First-principles data

DFT (LDA) gives Hf0.5Zr0.5O2:Sc (Pca2₁, 6.25% cation-site substitution, 1.56% of O sites vacant for charge balance) (Hf15Zr15Sc2O63 SQS (one configuration), (001) film, in-plane strain +2% biaxial, single domain, long axis labelled 1, polarization axis labelled 3 with its sense taken from the fluorite parent) (remark: not checked against measurements) a piezoelectric strain coefficient d33,f of a clamped thin film, normal to the film plane of -5.59 pm/V. DFT-PBEsol predicts that P21/c monoclinic Hf0.5Zr0.5O2 with 6.25% Gd and 3.12% Ti cation-site substitution and 1.56% compensating O-site vacancies (0 GPa, Zr15Hf14Gd2TiO63 quasirandom supercell, single configuration) (remark: not checked against measurements) has a total energy relative to the ferroelectric orthorhombic phase (Pca21) of -48.1 meV per formula unit. r²SCAN on r²SCAN+rVV10 geometries gives the reaction Al-O + CH3OH → Al-OCH3 + H-O of one molecule with one Al-O bond in amorphous phase of Al2O3 (at one representative 1.81 Å Al–O bond, attacked Al coordinated by 4 O, leaving O by 4 Al at 105°, 106° and 109° to that bond) (remark: not checked against measurements; a learned potential made the glass; other bonds change too; the search is unsure in glasses with a metal; includes a lasting rearrangement of the glass) a ΔE(free molecule + empty glass → pre-reaction complex) of 4.13 eV. DFT-r2SCAN gives an In atom (bonded to 6 O; 3.57 Å from the defect) at an O vacancy holding one H (charge +1; as H on metal; the missing O was bonded to 2 In and 1 Ga; nearest metals Ga at 1.6 Å, In at 2.2 Å, In at 2.6 Å, In at 3.2 Å and In at 3.6 Å) in amorphous multicomponent oxide with In, Ga and Zn cations in a mole ratio of 3:1:1 (remark: not checked against measurements; a learned potential made the glass; without the cell's charged background, about 0.2 eV higher per unit of positive charge; with the core hole its sign may differ) an initial-state In 1s core-level binding energy shift relative to the In average in the defect-free film of 0.18 eV and an initial-state In 1s core-level shift (CLS) from the same atom's binding energy in the pristine structure of 0.02 eV. scalar-relativistic r²SCAN gives a single gas-phase pair of neutral B and Ca atoms (putative electronic ground state) a HOMO energy at 0.8 Å of -3.90 eV, a HOMO energy at 0.9 Å of -3.88 eV, a HOMO energy at 1 Å of -3.92 eV, a HOMO energy at 1.1 Å of -3.92 eV, a HOMO energy at 1.2 Å of -3.80 eV and a HOMO energy at 1.3 Å of -3.53 eV. LC-ωPBE-D3(BJ)/SMD//B3LYP-D4 predicts that Si-H bond cleavage in Si(GeH3)(OH)2-H (SiGe cluster model) by aqueous HF (microsolvated by 3 extra waters, 1 mol/L etchant, associative route) (remark: this method missed its lab check) has a G_rel of the reactant complex (RC) at 25 °C, with the infinitely separated reactants set to zero of 20.0 kJ/mol, a ΔG(separated reactants → TS1) for Si-F formation with 2 H transfers at 25 °C of 51.2 kJ/mol, a relative Gibbs energy of the intermediate adduct (25 °C, separated reactants taken as zero) of 48.6 kJ/mol, a ΔG(TS2, Si–H cleavage + H transfer) vs. separated reactants at 25 °C of 72.4 kJ/mol and a G(product complex) − G(separated reactants) at 25 °C of -84.0 kJ/mol. HSE06 ΔSCF on r²SCAN+rVV10 geometries gives a C atom (bonded to 2 H, C and I) of intact adsorbed EtI on hydroxylated (-111) face of monoclinic-phase HfO2 bearing 2.3 terminal and 2.3 bridging OH groups per square nanometer (at a coverage of 0.76/nm²) (remark: not checked against measurements) a core-level C 1s binding-energy shift (relative to C bonded to 2 H, C and I in gaseous EtI) of -0.77 eV. DFT-PBEsol gives orthorhombic antipolar ZrO2 (space group No. 61, Pbca) containing dysprosium on 12.5% of its cation sites and charge-balancing oxygen vacancies on 3.12% of its O sites (0 GPa, Zr28Dy4O62 quasirandom supercell, single configuration) (remark: not checked against measurements; a more distorted form of the stress-free polar phase is lower) a total energy relative to the ferroelectric orthorhombic phase (Pca21) of -14.2 meV per formula unit. rev-vdW-DF2 predicts that SiFN(CH3)2 adsorbed on Ni-terminated δ-Ni2Si(100) (axes b < a < c) (remark: this method missed its lab check) has a ΔEf (references: CH4(g), NH3(g), SiH4(g), HF(g), H2(g)) of -1.49 eV. DFT-r2SCAN predicts that an O atom (bonded to 1 Ga and 2 Zn; 3.36 Å from the defect) at an O vacancy holding one H (charge +1; as H on metal; the missing O was bonded to 1 Ga and 3 Zn; nearest metals Zn at 1.7 Å, Zn at 1.9 Å, Zn at 2.1 Å, Ga at 2.7 Å and In at 3.5 Å) in amorphous multicomponent oxide with In, Ga and Zn cations in a mole ratio of 1:2:1 (remark: not checked against measurements; a learned potential made the glass; without the cell's charged background, about 0.2 eV higher per unit of positive charge; with the core hole its sign may differ) has an initial-state O 1s core-level binding energy shift relative to the O average in the defect-free film of -0.59 eV and an initial-state O 1s core-level shift (CLS) from the same atom's binding energy in the pristine structure of 0.04 eV. PBEsol on rescaled r²SCAN geometries gives a free-standing 1.15 nm thick (111) film of Al [Fm-3m] (5 atomic layers, with 7.3 H atoms/nm² adsorbed in an ordered layer on the top face, 300 K, current along [10-1]) (remark: not checked against measurements) a width-normalised Sharvin conductance GSh/W of 15.6 G₀/nm, a ballistic electrical conductance divided by cross-section area of 1.04 ×10¹⁵ S/m², a specific ballistic conductance (G/A) divided by its bulk value of 0.717, a conductivity relative to bulk at the same constant relaxation time of 0.481 and a G_bal/G_bal,clean along the same crystal direction of 0.761. r²SCAN+rVV10 predicts that the band of the rock of CH3 bonded to C (mixed with the rock of CH2 bonded to two C; rock of CH2 bonded to C and Si; the 3rd highest in wavenumber of 3 such; one mode per cell) at the reacting site after the step Si-H* + Si(nPr)Cl3 → Si-Si(nPr)Cl2* + HCl on Si(100)-(2×1)-H phase with all dimers doubly occupied as H–Si–Si–H (in-plane cell area of 1.2 nm²) (remark: not checked against measurements; this method's intensities are noisy on Si and Ge, and weak ones by twofold or more; the product may have lower forms) has a surface-normal component of the infrared intensity per cell of 0.8 km/mol. RPBE + defect scattering theory gives niobium disilicide [P6222, hexagonal] (remark: not checked against measurements; this defect holds the excess only above a site fraction of about 3e-13 at 400 °C) a ρ0 per at.% excess Nb (dilute limit, Nb_Si antisites) of 57.7 micro-ohm cm. PBEsol on r²SCAN geometries gives P on As's site at the coherent twin boundary on (111) in indium arsenide [F-43m, cubic] (rotation-type twin, total supercell charge 0) (remark: not checked against measurements) an E_seg at the site nearest the fault plane, negative for binding of 0.001 eV and a segregation energy at the lowest-energy site near the fault (negative = bound) of -0.001 eV. rev-vdW-DF2//r²SCAN+rVV10 predicts that the removal of one surface atom as Ag(g) on I adsorbed on clean Ag(111), coverage 6.9 nm⁻² (surface area of 0.86 nm² per cell) (remark: not checked against measurements; a rebuilt layer, which a real surface needn't reach; an upper bound) has a lowest removal energy found among the sites, with any ligands supplied by the surface of 2.92 eV. r²SCAN+rVV10 gives the reaction W(CO)6 → W(CO)5* + CO* (dissociative adsorption) on unpassivated W(110) surface (A = 1.13 nm² per surface cell) a ZPE(product) − ZPE(separated reactants) of -0.10 eV. PBE0-D3(BJ)/SMD//B3LYP-D4 predicts that the aqueous cleavage of the Si-N bond of Si(NH2)3-NHSi(OH)3 (a cluster model of silicon nitride) by HF2⁻ (3 further explicit waters, etchant at 1 mol/L, associative path) (remark: this method missed its lab check; probably overstates the barrier, as another protonated group would leave first; ωB97M-V's Si-N barriers are far below those from measured etch rates) has a Gibbs free energy barrier at 25 °C (largest rise from the reactants or any preceding minimum) of 40.9 kJ/mol and a common logarithm of the transition-state theory (TST) rate per bond per second in 1 molar etchant at 25 °C of 5.6. B2GP-PLYP-D3(BJ)//ωB97X-D3(BJ) predicts that the polar dissociation of an isolated OsOCl molecule to OsO⁺ and Cl⁻ by electron impact (remark: not checked against measurements; a ground state's spin is unsure) has an Eth (thermochemical, 0 K) of 10.09 eV. LAK on r²SCAN geometries gives a Zn atom (neighbours O at 1.90, 1.97 and 2.03 Å; H at 1.71 Å; nearest metal Ga at 2.93 Å; 1.71 Å from the defect) at an O vacancy holding two H (charge 0; as two H on metals; the missing O was bonded to 2 In, 1 Ga and 1 Zn; nearest metals In at 2.1 Å, Zn at 2.2 Å, Ga at 2.3 Å, In at 2.6 Å and Zn at 3.0 Å) in amorphous InGaZnO4 (remark: such values missed their lab check; a learned potential made the glass) a nuclear quadrupole coupling constant C_Q of ⁶⁷Zn of -22.2 MHz and an asymmetry ηQ of the quadrupole coupling tensor of 0.47. RPBE ΔSCF on r²SCAN+rVV10 geometries gives an F atom (bonded to C; one of 6 alike) of intact adsorbed hexafluoroacetylacetone (enol) on bare Rh(111) (coverage 1.01 per nm²) (remark: not checked against measurements) a core-level F 1s binding-energy shift (relative to F bonded to C in gaseous Hhfac, 1.32 Å from its heavy neighbour, after adding the adsorbate-free surface's work function) of -2.30 eV. G0W0@r²SCAN + r²SCAN+rVV10 relaxation energies gives a substitutional C impurity at the N site (C_N) in h-boron nitride (remark: the host's gap may be too narrow; not converged with the cell's size; not checked against measurements) a trap level Et − Ev (0/−) of 2.90 eV. r²SCAN ΔSCF predicts that a substitutional P impurity at the N site (P_N) in β-silicon nitride [P63/m, hexagonal] (charge 0, on the N site with 3 Si at 1.73 to 1.74 Å, atom: P with 3 Si at 2.09 to 2.10 Å, part of the defect) (remark: such values missed their lab check, which had only other elements) has a P 2p core-level shift with respect to P_Si in the +1 charge state of -6.37 eV, an initial-state P 2p binding-energy shift with respect to the P_Si defect with charge +1 of -5.98 eV and a final-state contribution to the P 2p core-level shift relative to P on the Si site in charge state +1 of -0.39 eV. r²SCAN-D4/SMD//B3LYP-D4 predicts that the aqueous cleavage of the B-N bond of B(OH)2-NHB(NH2)2 (a cluster model of boron nitride) by H3PO4 (microsolvated by 3 extra waters, 1 mol/L etchant, associative route) (remark: this method missed its lab check) has a Gibbs free energy barrier at 25 °C (largest rise from the reactants or any preceding minimum) of 36.9 kJ/mol and a common logarithm of the transition-state theory (TST) rate per bond per second in 1 molar etchant at 25 °C of 6.3. harmonic transition-state theory on RPBE//rev-vdW-DF2 predicts that the reaction Ta(C2H5)(CH3)3Cl* + H* → Ta(CH3)3Cl* + C2H6* on Al-terminated Al3Ta(110) (remark: a lower minimum lies just before the saddle; only an estimate, as no saddle converged) has a log10(kf/s⁻¹) at 200 °C, per site at unit coverages of 9.1, a log10(kf/s⁻¹) at 300 °C, per site at unit coverages of 9.9 and a log10(kf/s⁻¹) at 400 °C, per site at unit coverages of 10.5.